GGA-PBEsol gives the band of the Hf-Cl stretch of Cl bonded to Hf (mixed with the antisymmetric Hf-O stretch of OH bonded to two Hf; 2 modes per cell) at the reacting site before the step O-HfCl3* + H2O → O-HfCl2(OH)* + HCl (earlier: HfCl4 binds at O-H and loses Cl as HCl) on amorphous HfO$_2$ surface model (OH coverage = 6.7 nm⁻²) (1.2 nm² cell) (remark: not checked against measurements; one small patch, and a learned potential made the glass; less sure, as it couples to atoms that were held; rough, from few k-points) an IR intensity per cell summed over both in-plane directions of 180 km/mol.

GGA-PBEsol gives the band of the bend of CH bonded to two C and Ir (mixed with the skeletal bend at CH bonded to two C and Ir; the 2nd highest in wavenumber of 5 such; one mode per cell) at the reacting site after the step O-H* + Ir(MeCp)(chd) → O-Ir(chd)* + MeCpH (chd = 1,3-cyclohexadiene) on hydroxylated α-cristobalite SiO$_2$(101) (single silanols, 4.9 OH/nm²) (1.6 nm² cell) (remark: not checked against measurements; the product may have lower forms; rough, from few k-points) an IR intensity per cell summed over both in-plane directions of 14 km/mol.

rev-vdW-DF2 gives the band of the Ga-O stretch of O bonded to Ga and Si (one mode per cell) at the reacting site after the step O-SiH2(NHtBu)* + H2O → O-SiH2(OH)* + tBuNH2 (earlier: SiH2(NHtBu)2 binds at O-H and loses NHtBu as tBuNH2) on amorphous InGaZnO$_4$ surface model (OH coverage = 6.9 nm⁻²) (1.2 nm² cell) (remark: not checked against measurements; one small patch, and a learned potential made the glass; the product may have lower forms) an infrared intensity per cell for polarization perpendicular to the surface of 7.4 km/mol.

r²SCAN+rVV10 gives the band of the scissor of BH2 bonded to two Ge (one mode per cell) at the reacting site after the step BH3(g) → BH2* + H* (at the two atoms of one dimer (bare Ge and bare Ge)) on clean Si(001)-2×1 (2.4 nm² cell) (remark: not checked against measurements; the product may have lower forms) an infrared intensity per cell for polarization perpendicular to the surface of 9.8 km/mol.

rev-vdW-DF2 predicts that the band of the bend of NH bonded to two Si (mixed with the antisymmetric Si-N stretch of NH bonded to two Si; the higher in wavenumber of 2 such; one mode per cell) at the reacting site before the step N-H* + N-HfCl3* → (N)2HfCl2* + HCl (earlier: HfCl4 binds at N-H and loses Cl as HCl) on (0001) face of beta-Si$_3$N$_4$ carrying 6.0 NH$_2$ sites and 6.0 NH sites per nm² (1.5 nm² cell) (remark: not checked against measurements) has an infrared intensity per cell for polarization perpendicular to the surface of 5.7 km/mol.

GGA-PBEsol predicts that the band of the umbrella of CH3 bonded to O (one mode per cell) at the reacting site before the step OMe* → H2C=O* + H* (earlier: OMe is adsorbed alone) on bare Mo(110) (1.1 nm² cell) (remark: not checked against measurements) has an infrared intensity per cell for polarization perpendicular to the surface of 6.1 km/mol.

GGA-PBEsol predicts that the band of the O-H stretch of hydrogen-bonded OH bonded to two Al and Hf (2 modes per cell) at the reacting site after the step O-H* + HfBr4 → O-HfBr3* + HBr on hydroxyl-terminated α-Al$_2$O$_3$(0001) (15.3 μ-OH/nm²) (1.4 nm² cell) (remark: not checked against measurements; the product may have lower forms) has an infrared intensity per cell for polarization perpendicular to the surface of 13 km/mol.

r²SCAN+rVV10 predicts that the band of the C-H stretch of CH bonded to two C and Rh (the lower in wavenumber of 2 such; one mode per cell) at the reacting site after the step RuCp2 → Ru(C5H5)* + C5H5* on adsorbate-free Rh(111) (1.0 nm² cell) (remark: not checked against measurements; the product may have lower forms) has an infrared intensity per cell for polarization perpendicular to the surface of 0.4 km/mol.

GGA-PBEsol gives the band of the umbrella of CH3 bonded to three Ru (one mode per cell) at the reacting site after the step AlMe3 → AlMe2* + Me* on Ru(0001), with a quarter layer of O in hcp hollows (2×2) (1.0 nm² cell) (remark: not checked against measurements; the product may have lower forms) an infrared intensity per cell for polarization perpendicular to the surface of 9.9 km/mol.